Simulation summary

* a free-standing (100) film of 6 cation layers cut from polar orthorhombic (Pca21) ZrO2, polar axis c, with 2 NH3 taken up on each face per 26 Å² cell: HSE06 on r2SCAN+rVV10 geometries (remark: not checked against measurements; the bare film is only metastable; sensitive to the arrangement of H) change in ionisation energy from the bare film (from the bulk band edge, mean of both faces) -3.55 eV